Within DFT-r2SCAN, a vanadium dopant on a titanium site in TiAlN2 in I4_1/amd, tetragonal (an ordered alloy) is found to have a Bader charge on V of 1.56 e, an atomic magnetic moment of vanadium of 1.69 μ_B, a V_rel of -0.7 Å^3 and a minimum V-N distance of 2.09 Å.